Formula; System; Method; Remark; Result
intermediate complex on the reactant side of the transition state for the gas-phase insertion MoCl5 + SiF2 → Mo(SiClF2)Cl4; doublet state; r²SCAN-D4//ωB97X-D3(BJ); not checked against measurements; H − H(separated reactants) at 298 K -33.5 kJ mol⁻¹
amorphous ternary oxide containing indium and gallium in a mole ratio of 1 to 5; O atom (neighbours Ga at 1.85 Å (which has 4 O), Ga at 1.86 Å (4 O), In at 2.16 Å (5 O)), sample 2, generated by quenching, no defect introduced; r²SCAN ΔSCF; "not checked against measurements; a learned potential made the glass"; ΔEB(O 1s) with respect to the pristine-film O average 0.06 eV
free-standing GeO2(110) thin film (rutile, P42/mnm, 4 cation layers); 1 adsorbed H2O per face in a 2×1 cell (36 Å²); LDA on r²SCAN+rVV10 geometries; not checked against measurements; relative energy (bulk P42/mnm rutile plus free H2O at 0 K taken as zero) 136.5 meV per cation
surface reaction cyclo[CH2CH2CH2CH2CH2CH2](ads) → cyclo[CH2CH2CH2CH2CH2CH](ads) + H(ads) on Rh(111); -; RPBE//rev-vdW-DF2; -; ETS relative to the gas-phase reactant 1.27 eV